Calculated properties

- baddeleyite titanium(IV) oxide, (010) facet, 7.3 Å film: DFT (LDA) calculated band gap 1.80 eV [measured: bulk TiO2 (anatase, I41/amd): band gap = 3.2 eV (bulk)]
- In2TeSe (space group P63mc), sheet, 1 layer: DFT (LDA) calculated band gap 1.12 eV
- InAuSb2 (space group P3m1), (11-20) facet, 8.6 Å film: DFT (r2SCAN) (remark: doubtful) work function 4.49 eV
- Sn2Ge7C3 (space group Cm): hybrid DFT (HSE06) density of states within about 0.4 eV of the Fermi level 0.029 states/eV per atom
- HfMnIr2 (space group Fm-3m), (110) surface, 8.9 Å film: PBEsol+DMFT largest lasting moment of a d shell in the paramagnet 4.068 μB, largest instantaneous moment of a d shell 4.155 μB
- Si6C (space group R3m), point defect C_{Si}^0 (site 5 of 12), 42-atom cell, Si-rich: DFT (r2SCAN) formation energy -1.64 eV
- ordered CaSn0.75Ge0.25N2 (space group R-3m), point defect Bi_{Sn}, 1 in 6: DFT (r2SCAN) calculated widest gap near the Fermi level 0.913 eV, calculated gap between filled and empty levels 0.000 eV
- LaZr2NbO8 (space group C2), neutral Zr vacancy (8-fold site), 24-atom cell: DFT (r2SCAN) mean outward shift of the defect site's first shell of neighbours 0.402 Å, largest shift of a host atom 1.169 Å
- PbAlO3 (space group Pm-3m): DFT (r2SCAN) lattice constant a 3.771 Å, density 8.737 g/cm³, mean distance to the nearest neighbour 2.042 Å, mean distance from Pb to its 12 nearest neighbours 2.667 Å
- D022 NbPd3: OFR2 density of states within about 0.4 eV of the Fermi level 0.510 states/eV per atom
- ScZr5N6 (space group C2/m), (010) facet, 4.8 Å film: r2SCAN+D3(BJ) work function 2.92 eV
- CrCoPt2 (space group I4/mmm): SevenNet-0 (machine-learned potential) (remark: not the ground state) elastic constant C44 77.37 GPa, Poisson's ratio (Hill average) 0.349, longitudinal speed of sound in a polycrystal 4.186 km/s, transverse speed of sound in a polycrystal 2.013 km/s, elastic Debye temperature 281.3 K
- YHfSb (space group P4/nmm): DFT (LDA) density of states within about 0.4 eV of the Fermi level 0.793 states/eV per atom
- CsTiTe2 (space group C2/c), (001) facet, 5.9 Å film: DFT-PBEsol surface energy 0.55 J/m2
- TiPt4S10 (space group P-3m1), point defect V_{Pt}^0 (site 1 of 2), 45-atom cell, from the pure elements: vdW-DF-cx (remark: doubtful: it includes the strain energy of another functional's geometry) formation energy 4.46 eV
- AgSbS2 (silver antimony disulfide) (space group P2/c), (001) facet, 10.8 Å film: mTASK calculated band gap 2.16 eV [measured: bulk AgSbS2 (phase not stated): band gap = 1.72 eV]
- MgYPd4Sn2 (space group R-3m), (10-10) facet, 4.0 Å film: DFT-PBEsol work function 3.59 eV
- YZnRhGe2 (space group I-4m2), (100) facet, 8.0 Å film: DFT (r2SCAN) surface energy 1.38 J/m2
- InAl3Ga2PAs5 (space group Cm): DFT (r2SCAN) volume 23.3 Å³/atom
- Cu2SnTe3 (space group Cm), point defect Pt_{Sn}, 1 in 5: DFT (r2SCAN) density of states within about 0.4 eV of the Fermi level 0.306 states/eV per atom
- MgSc4AgZn2 (space group R-3m): hybrid DFT (HSE06) (remark: doubtful: it includes the strain energy of another functional's geometry) formation energy -0.28 eV/atom
- TiIrGe (space group P-6m2), (11-20) facet, 10.6 Å film: hybrid DFT (HSE06) work function 4.64 eV
- AgCu2PS4 (space group Pmn21), Co substituting for Ag, 1 in 4: DFT (r2SCAN) lattice constant a 7.579 Å, lattice constant b 6.258 Å, lattice constant c 6.116 Å, mean distance from the doped site to its 4 nearest neighbours 2.321 Å, change in volume per atom -1.806 %
- CsF2 (space group I4/mmm): r2SCAN+SOC density of states within about 0.2 eV of the Fermi level 0.569 states/eV per atom, mean Fermi velocity 4.097 10⁵ m/s